DFT results

Cu₅NiAl₆ intermetallic (P2/m) / MACE-MPA-0 (machine-learned potential) (remark: doubtful: it relaxed to a cell whose proportions differ from the given one's by over 8%) / formation energy per atom: -0.26 eV/atom
Si4SeS (P-1) / r2SCAN meta-GGA (remark: doubtful: it includes the strain energy of another functional's geometry) / formation energy per atom: -0.24 eV/atom
Nb₅Mn₄Ru intermetallic (P4/mmm) / DFT (PBEsol) / formation energy per atom: -0.16 eV/atom
HfCl2Br2 (P2/c) / r2SCAN meta-GGA (remark: doubtful: it includes the strain energy of another functional's geometry) / formation energy per atom: -1.93 eV/atom
SnIn₂GeO₇ (Cm) / DFT (PBEsol) / formation energy per atom: -1.65 eV/atom
Ta₂IrAl₃ intermetallic (P6₃/mmc) / r2SCAN meta-GGA / formation energy per atom: -0.66 eV/atom
CaMg₆Y₂ intermetallic (P6/mmm) / HSE06 hybrid DFT (remark: doubtful: it includes the strain energy of another functional's geometry) / formation energy per atom: -0.07 eV/atom
Pt₆AlIn intermetallic (Fm3̄m) / DFT (PBEsol) / formation energy per atom: -0.52 eV/atom
Ta₂Ru intermetallic (I4/mmm) / DFT (PBEsol) / formation energy per atom: -0.27 eV/atom
La₃ZnN (lanthanum zinc nitride) (R3̄c) / DFT (PBEsol) / formation energy per atom: -0.70 eV/atom
AuZnGe (gold zinc germanide) (F4̄3m) / HSE06 hybrid DFT (remark: doubtful: it includes the strain energy of another functional's geometry) / formation energy per atom: -0.06 eV/atom
Sc₄Y₂Ge₃O₂ (I4/mmm) / HSE06 hybrid DFT / formation energy per atom: -1.79 eV/atom